{"compound": "Si", "system": "Cl-C pair (Cl(i)–C(Si)), N↑ − N↓ equivalent to 1 μB at q = 0 and 0 μB at q = -1, higher-lying local minimum at q = -1", "method": "HSE06 hybrid DFT", "remark": "one charge would lose its carrier to a band; such energies were too low in their lab check", "vertical photoionization energy (electron release from charge -1) [eV]": 0.07, "vertical emission energy if radiative (hole capture at charge -1) [eV]": 1.08}
{"compound": "antiferrodistortive TiSrO3", "system": "Ti vacancy (V(Ti)), N↑ − N↓ equivalent to 1 μB at q = -1 and 0 μB at q = -2, higher-lying local minimum at q = -2", "method": "HSE06 hybrid DFT", "remark": "one charge is never the lowest (negative U); depends on the cell's size; may include a distortion of the host itself; such energies were too low in their lab check", "vertical photoionization energy (electron release from charge -2) [eV]": 2.99, "vertical emission energy if radiative (hole capture at charge -2) [eV]": 0.36, "vertical photoionization energy (hole release from charge -1) [eV]": 3.30}
{"compound": "cubic Sc2O3", "system": "F substituting for O (F(O)), spin magnetic moments of 0 and 1 μB in charge states +1 and 0, respectively", "method": "r2SCAN meta-GGA", "remark": "such energies were too low in their lab check", "vertical photoionization energy (electron release from charge 0) [eV]": 1.20, "vertical emission energy if radiative (hole capture at charge 0) [eV]": 3.24}
{"compound": "m-HfO2", "system": "H-Ti pair (H(i)–Ti(Hf)), spin magnetic moments of 1 and 2 μB in charge states -2 and -3, respectively", "method": "r2SCAN meta-GGA", "remark": "the pair isn't bound at some charges; one charge would lose its carrier to a band; such energies were too low in their lab check", "vertical photoionization energy (electron release from charge -3) [eV]": 0.76}
{"compound": "monoclinic ZrO2", "system": "Sr substituting for Zr (Sr(Zr)), spin magnetic moments of 1 and 0 μB in charge states -1 and -2, respectively", "method": "r2SCAN meta-GGA", "remark": "one charge is never the lowest (negative U); the host also self-traps holes; such energies were too low in their lab check", "vertical photoionization energy (hole release from charge -1) [eV]": 1.84}